formula	space group	system	method	remark	mean outward shift of the defect site's first shell of neighbours [Å]	largest shift of a host atom [Å]
B1 Br1 Cl4 Sc4	C2/m	neutral B on the Cl site (4-fold site), 30-atom supercell	r2SCAN meta-GGA	-	-0.314	0.657
Zr3AlC	Cmcm	neutral C vacancy, 30-atom cell	r2SCAN meta-GGA	-	0.058	0.068
C6 Mn2 N6 Ru1	P3̄1m	neutral missing Mn atom, 30-atom supercell	r2SCAN meta-GGA	-	0.325	0.458
Li2 Pd1 Sb1	F4̄3m	neutral Li on the Sb site, 32-atom supercell	r2SCAN meta-GGA	-	0.039	0.104
HgZn5S3Se3	Pmm2	neutral Se vacancy (site 1 of 3), 24-atom cell	r2SCAN meta-GGA	-	-0.234	1.825
Co1 Mn4 Ti5	P4/mmm	neutral missing Ti atom (site 2 of 3), 40-atom supercell	r2SCAN meta-GGA	doubtful	-0.038	0.186
Al4 As1 Ga3 P6	Cm	neutral missing Al atom (site 1 of 4), 28-atom supercell	r2SCAN meta-GGA	-	0.008	0.075
In1 Ir4 Y5	P4/mmm	neutral missing Y atom (4-fold site), 40-atom supercell	r2SCAN meta-GGA	-	0.066	0.195
Mg2Pt9Sb	P4/mmm	neutral Mg vacancy, 24-atom cell	r2SCAN meta-GGA	-	-0.045	0.247
Ag1 Sc1 Te2	P4̄2₁m	neutral missing Te atom, 32-atom supercell	r2SCAN meta-GGA	-	-0.545	2.055
Sr2Ir4AlGe3	P-4m2	neutral Ge vacancy (4-fold site), 30-atom cell	r2SCAN meta-GGA	-	0.121	0.128
I5 In4 Tl1	R3̄m	neutral missing I atom (site 3 of 3), 30-atom supercell	r2SCAN meta-GGA	-	-0.301	0.345
Cr1 Mo1 Ta4	P4/mmm	neutral Ta on the Mo site, 24-atom supercell	r2SCAN meta-GGA	-	0.031	0.031
Hf2 Mo1 S8 Sn1	C2/m	neutral missing Hf atom, 24-atom supercell	r2SCAN meta-GGA	-	0.043	0.351
HfSnPt2Se8	C2/m	neutral Hf-on-Pt antisite, 24-atom cell	r2SCAN+rVV10	-	0.156	0.281
Al2 Co3 Ir2 Ti1	P4̄m2	neutral Al on the Co site (8-fold site), 32-atom supercell	r2SCAN meta-GGA	-	0.023	0.035